DFT results

otherwise H-terminated diamond (111) surface, reaction C2H4(g) → C2H4* (addition to dangling bonds; one C atom bonds to each site) at two neighbouring top atoms (bare C and bare C), cell cross-section 0.88 nm² parallel to the surface by r²SCAN+rVV10 (remark: a structure isn't fully relaxed; its electronic state is in doubt) -> zero-point energy correction to the reaction energy from the separated reactants to the product 0.24 eV
bare Ge(100) slab with p(2×2) dimer buckling, etch step Br2(g) → 2 Br (each on 1 Ge) (Br2 breaking its Br-Br bond), computational cell spanning 1.28 nm² in the surface plane by r²SCAN+rVV10 -> ZPE correction to the reaction energy (separated reactants → product) 0.03 eV
bare amorphous HfO2, reaction Hf(NMe2)4 → Hf(NMe2)3* + NMe2* (dissociative adsorption), 1.19 nm² cell by r²SCAN+rVV10 (remark: one patch of a glass that a learned potential made) -> zero-point correction to the reaction energy (from the separated reactants to the product) 0.00 eV
otherwise adsorbate-free Si(111)-2×2 with adatoms, reaction H* + H* → H2(g) (recombinative desorption) at an adatom and the nearest rest atom (Ge-H and Ge-H), cell cross-section 1.54 nm² parallel to the surface by r²SCAN+rVV10 -> ZPE(separated products) − ZPE(initial state) -0.14 eV
Si(100)(2×1)-Br, one Br atop each dimer atom, etch step (*Si)2SiBr2 + HBr(g) → (*Si)SiBr3 + *SiH (HBr breaking the Si-Si back bond; once the site has reacted with 1 Br2), simulation cell with a 1.18 nm² cross-section parallel to the surface by r²SCAN+rVV10 (remark: includes the strain of a crowded layer; one ligand starts as a bridge to another atom; other bonds change too) -> zero-point energy correction to the reaction energy, from separated reactants to product 0.06 eV
α-AlF3(01-12) at the pentacoordinated surface site, ligand transfer F* + SiCl4 → Cl* + SiFCl3, which hands Cl to a top Al atom (originally bonded to 5 F), simulation cell with a 1.92 nm² cross-section parallel to the surface by r²SCAN+rVV10 (remark: the ligand ends on another atom) -> ΔE_ZPE for the reaction, from isolated reactants to isolated products 0.00 eV
otherwise clean AlN(10-10), reaction In(CH3)3(g) + NH2* → NH(In(CH3)2)* + CH4(g) (exchange with a surface group; the two bonds swap partners) at a surface Al atom, a neighbouring N bears H, 1.23 nm² cell by r²SCAN+rVV10 (remark: other bonds change too; the reference surface relaxed to a lower form; the surface rearranged as it relaxed) -> change in zero-point energy from the separated reactants to the separated products -0.03 eV
InGaZnO4 in the amorphous state, reaction Ga-O + HF → Ga-F + H-O of one molecule with one Ga-O bond, local geometry of one site picked for a low-energy final state: 1.89 Å bond from the attacked Ga (5 O ligands) to the leaving O (bound to 2 Ga and 1 Zn, angles to the bond 96° and 149°) by r²SCAN+rVV10 (remark: a learned potential made the glass; other bonds change too; the molecule falls apart with no barrier; the attacked bond doesn't fully break) -> ZPE correction to the reaction energy (from the gas-phase molecule and pristine glass) 0.10 eV